First-principles data

Task: estimate the optB88-vdW//rev-vdW-DF2 result for the dissociation AlH(acac)* → AlH* + acac* on the Al/Rh-terminated RhAl(110) surface (acac: acetylacetonate) (remark: this method puts whole depositions too far uphill).
Answer: ΔE of reaction with adsorbates at infinite separation 1.50 eV

Task: estimate the harmonic transition-state theory on RPBE//rev-vdW-DF2 result for the reaction (MeCp)* → cyclo[C(CH2)CHCHCHCH]* + H* on Ir(111).
Answer: lg(k_fwd/s⁻¹) at 200 °C 7.5, lg(k_fwd/s⁻¹) at 300 °C 8.5, lg(k_fwd/s⁻¹) at 400 °C 9.3 and log10 of the reverse rate constant in s⁻¹ at 300 °C, per site at unit coverages 4.8

Task: estimate the r2SCAN ΔSCF on r2SCAN+rVV10 geometries result for a surface Ni atom (bonded to 4 Si, and to O of the adsorbate; 0.1 Å above the adsorbate-free surface's top heavy atom) beside intact adsorbed HCOOH on clean (010)-oriented NiSi surface (Pnma convention, b shorter than a and c) (adsorbed at an areal density of 0.89/nm²) (remark: its lab check passed, but had no case like this; the thin slab distorts; the surface is metastable, as it has a lower form; its calibration, in a metal, may not carry over).
Answer: Fermi-referenced Ni 2p3/2 XPS binding energy calibrated to a single measured peak 852.76 eV

Q: What does rev-vdW-DF2 with HSE06 band edges give for a magnesium-on-tungsten substitution (Mg_W) in 2H-WSe₂ (μi = μi(pure element) for every species) (remark: not checked against measurements)?
A: The energy of defect formation with the Fermi level at the gap centre is 2.06 eV and the favoured charge state with the Fermi energy at the middle of the band gap is -1 e.

Q: What does r2SCAN-D4//ωB97X-D3(BJ) give for the gas-phase dissociation SiMe3(acac) → SiMe3 + acac (acac: acetylacetonato) (remark: not checked against measurements)?
A: The BDE(0 K) is 3.95 eV.

Q: What does DFT (r2SCAN) give for the hydrogen-hydrogen pair (Hᵢ–Hᵢ) in wurtzite GaN (charge 0, C3v symmetry, local vibrational mode: the 3rd highest of 3, mainly a rattling of the whole H2 molecule)?
A: The kinetic energy distribution (KED) fraction for one of the two H atoms in the defect is 0.42, the modal KE fraction on the other defect H is 0.40 and the polar angle θ of the displacement relative to c (one H of the two in the defect) is 0 °.

Task: estimate the harmonic transition-state theory on rev-vdW-DF2 result for the O-transfer step from adsorbed CH₃O to the Cu(111) surface, CH₃O* → CH₃* + O* (remark: this method missed its lab check on barriers).
Answer: lg(k_fwd/s⁻¹) at 200 °C -5.5, lg(k_fwd/s⁻¹) at 300 °C -2.2, lg(k_fwd/s⁻¹) at 400 °C 0.0 and log10 of the reverse rate constant in s⁻¹ at 300 °C, per site at unit coverages 2.5

Task: estimate the rev-vdW-DF2 result for an isolated Rh adatom on H-terminated Si(100)-(2×1) (one H per dimer atom) (reactive adsorption included) (remark: the same calculation in r2SCAN+rVV10 missed its lab check; an atom lies within the surface; it reacts with the surface, and a lower structure may well be missing).
Answer: −E_ads, relative to the free atom (positive for stable adsorption) 4.95 eV

Q: What does hybrid DFT (HSE06) give for an arsenic-on-hafnium substitution (As_Hf) in 1T-HfS₂ (remark: a further charge may be stable; this method missed its lab check)?
A: The highest thermodynamically stable charge state is 0.00 e and the lowest stable charge state is -1 e.

Task: estimate the B2GP-PLYP-D3(BJ)//ωB97X-D3(BJ) result for the gas-phase dissociation GeMeEt → GeMe + C2H5 (remark: not checked against measurements).
Answer: BDE(0 K) 2.54 eV

Task: estimate the RPBE on rescaled rev-vdW-DF2 geometries result for subsurface interstitial F under the Al-terminated θ-CuAl2(001) surface (the most weakly bound atom of an adsorbed layer of 9.6 F atoms/nm² (7 per cell), with the others left on the surface, most stable site up to 2.15 Å deep) (remark: the same calculation in rev-vdW-DF2 missed its lab check on pure metals; the layer reconstructs the surface, and other reconstructions may be lower; a whole plane shifted sideways, so it may depend on the slab's size; metastable, as a structure with a displaced host atom lies lower).
Answer: ΔE relative to on-surface F 1.15 eV

Q: What does PW6B95-D3(BJ)//ωB97X-D3(BJ) give for the gas-phase reaction Si(CH3)3(OCH3) + Si(OH)2(OSiH3)2 → Si(CH3)3(OSi(OH)(OSiH3)2) + CH3OH (second reactant: a molecular model of a geminal silanol; surface modeled: silica) (remark: not checked against measurements)?
A: The enthalpy of activation at 298 K (singlet pathway, from separated reactants) is 88.9 kJ mol⁻¹.